Calculated properties

compound, symmetry, method, result
La₄PTe₃, Pm3̄m, optB88-vdW, K_0 62 GPa
zinc germanium nitride, R3̄m, vdW-DF-C09, conduction-band effective mass 0.41 mₑ